{"formula": "(ClO2F)4(Cl2)", "sg": "No. 2", "xc": "r2SCAN+rVV10", "volumetric mass density [g/cm³]": 2.25, "formation energy with respect to competing phases [meV/atom]": 13, "cohesive energy per atom [eV per atom]": 2.19}
{"formula": "La3Cr2N6", "sg": "I4/mmm", "case": "no spin", "xc": "PBE", "volumetric mass density [g/cm³]": 6.78, "cohesive energy per atom [eV per atom]": 5.80, "density of states at the Fermi level [per eV per atom]": 0.64}
{"formula": "HfTa2O7", "sg": "No. 39", "xc": "PBE", "volumetric mass density [g/cm³]": 10.40, "formation energy with respect to competing phases [meV/atom]": 148, "cohesive energy per atom [eV per atom]": 7.33}
{"formula": "InO(OH)", "sg": "No. 31", "xc": "r2SCAN", "volumetric mass density [g/cm³]": 6.12, "formation energy with respect to competing phases [meV/atom]": -3, "cohesive energy per atom [eV per atom]": 4.18, "measured": "density 6.25 g/cm³ (X-ray density)"}
{"formula": "CsCl-type MgPd", "xc": "r2SCAN", "volumetric mass density [g/cm³]": 6.91, "cohesive energy per atom [eV per atom]": 3.62, "density of states at the Fermi level [per eV per atom]": 0.40}
{"formula": "gersdorffite-Pca21 (NiAsS)", "xc": "PBE", "volumetric mass density [g/cm³]": 5.93, "formation energy with respect to competing phases [meV/atom]": 8, "cohesive energy per atom [eV per atom]": 3.92, "density of states at the Fermi level [per eV per atom]": 0.65, "measured": "NiAsS (gersdorffite): density 5.964 g/cm³ (299 K, X-ray cell volume)"}
{"formula": "LuUO4", "sg": "No. 141", "xc": "r2SCAN", "volumetric mass density [g/cm³]": 10.71, "cohesive energy per atom [eV per atom]": 7.25}
{"formula": "VCoB2", "sg": "No. 38", "xc": "r2SCAN", "volumetric mass density [g/cm³]": 6.42, "cohesive energy per atom [eV per atom]": 5.93, "density of states at the Fermi level [per eV per atom]": 0.528}
{"formula": "Bi2InO3I3", "sg": "Pmmn", "xc": "r2SCAN+rVV10", "volumetric mass density [g/cm³]": 7.25, "formation energy with respect to competing phases [meV/atom]": 43, "cohesive energy per atom [eV per atom]": 3.44}
{"formula": "CaV(BO3)2", "sg": "No. 2", "xc": "r2SCAN", "volumetric mass density [g/cm³]": 3.38, "formation energy with respect to competing phases [meV/atom]": 47, "cohesive energy per atom [eV per atom]": 6.42}
{"formula": "ZrGe", "sg": "No. 62", "xc": "PBE", "volumetric mass density [g/cm³]": 7.16, "formation energy with respect to competing phases [meV/atom]": -20, "cohesive energy per atom [eV per atom]": 5.78, "density of states at the Fermi level [per eV per atom]": 0.19}
{"formula": "Li2SiN2", "sg": "P212121", "xc": "r2SCAN", "volumetric mass density [g/cm³]": 2.42, "formation energy with respect to competing phases [meV/atom]": 60, "cohesive energy per atom [eV per atom]": 4.54}
{"formula": "CuO", "sg": "No. 131", "xc": "r2SCAN+rVV10", "volumetric mass density [g/cm³]": 6.20, "cohesive energy per atom [eV per atom]": 4.28, "measured": "CuO (C2/c): density 6.49 g/cm³, cohesive energy 744.8 kJ/mol (standard enthalpy of atomisation at 298 K)"}
{"formula": "ThGa2", "sg": "No. 191", "xc": "r2SCAN", "volumetric mass density [g/cm³]": 9.27, "formation energy with respect to competing phases [meV/atom]": 6, "cohesive energy per atom [eV per atom]": 4.61, "density of states at the Fermi level [per eV per atom]": 0.19}
{"formula": "LiYGa", "sg": "P-62m", "xc": "PBE", "volumetric mass density [g/cm³]": 4.27, "cohesive energy per atom [eV per atom]": 3.23, "density of states at the Fermi level [per eV per atom]": 0.88}
{"formula": "Cs2TeI6", "sg": "Fm-3m", "xc": "optB86b-vdW", "volumetric mass density [g/cm³]": 4.83, "formation energy with respect to competing phases [meV/atom]": -81, "measured": "density 4.7 g/cm³ (cubic)"}
{"formula": "TaVO4", "sg": "No. 109", "xc": "r2SCAN+rVV10", "volumetric mass density [g/cm³]": 7.47, "formation energy with respect to competing phases [meV/atom]": -37, "cohesive energy per atom [eV per atom]": 7.10}
{"formula": "Co5Al3O12", "sg": "No. 7", "xc": "r2SCAN+U", "volumetric mass density [g/cm³]": 5.54, "formation energy with respect to competing phases [meV/atom]": 30}
{"formula": "Zr2NiSb4", "sg": "No. 115", "xc": "PBE", "volumetric mass density [g/cm³]": 7.66, "formation energy with respect to competing phases [meV/atom]": 63, "cohesive energy per atom [eV per atom]": 4.48, "density of states at the Fermi level [per eV per atom]": 0.40}
{"formula": "LaNI", "sg": "No. 12", "xc": "r2SCAN+rVV10", "volumetric mass density [g/cm³]": 5.85, "formation energy with respect to competing phases [meV/atom]": 36, "cohesive energy per atom [eV per atom]": 5.07}
{"formula": "CrWI6", "sg": "No. 146", "xc": "r2SCAN+rVV10", "volumetric mass density [g/cm³]": 5.95, "formation energy with respect to competing phases [meV/atom]": 59, "cohesive energy per atom [eV per atom]": 2.96}
{"formula": "LaAuAl", "sg": "No. 194", "xc": "r2SCAN", "volumetric mass density [g/cm³]": 8.34, "formation energy with respect to competing phases [meV/atom]": 30, "cohesive energy per atom [eV per atom]": 4.44, "density of states at the Fermi level [per eV per atom]": 0.54}
{"formula": "UO2(OH)2·H2O", "sg": "No. 46", "xc": "r2SCAN+rVV10", "volumetric mass density [g/cm³]": 5.22, "formation energy with respect to competing phases [meV/atom]": 27, "cohesive energy per atom [eV per atom]": 4.87, "measured": "UO3(H2O)2 (schoepite, Pbca): density 4.8 g/cm³"}
{"formula": "Ca2FeO3Br", "sg": "No. 129", "xc": "r2SCAN", "volumetric mass density [g/cm³]": 3.97, "formation energy with respect to competing phases [meV/atom]": -4, "cohesive energy per atom [eV per atom]": 5.19}